Calculated properties

According to PBEsol ΔSCF on r²SCAN+rVV10 geometries, a surface O atom (bonded to H and Hf, and to Al of the adsorbate; accepting an H bond from O; 2.0 Å below the adsorbate-free surface's top heavy atom) beside the adsorbed product of the step O-H* + AlMe2(OiPr) → O-AlMe(OiPr)* + CH4 on amorphous HfO<sub>2</sub> surface at a coverage of 6.7 OH per nm² (adsorbed at an areal density of 0.84/nm²) (remark: its lab check passed, but had no case like this; one small patch, and a learned potential made the glass; the product may have lower forms) has an O 1s binding energy (referenced to the vacuum level of the adsorbate-free surface, calibrated to one measured line) of 536.64 eV and a binding energy offset of the oxygen 1s photoemission peak from the substrate's own peak of 2.12 eV.

According to PBEsol ΔSCF on r²SCAN+rVV10 geometries, a surface O atom (bonded to Si, and to N of the adsorbate; 1.6 Å below the adsorbate-free surface's top heavy atom) beside adsorbed atomic N on amorphous SiO<sub>2</sub> with a surface Si-CH<sub>3</sub> density of 4.1 nm⁻² (adsorbed at an areal density of 0.69/nm²) (remark: its lab check passed, but had no case like this; one small patch, and a learned potential made the glass; at best metastable, as a reacted form is lower; a bond of the surface opens) has an O 1s binding energy (referenced to the vacuum level of the adsorbate-free surface, calibrated to one measured line) of 537.99 eV and a binding energy offset of the oxygen 1s photoemission peak from the substrate's own peak of 0.68 eV.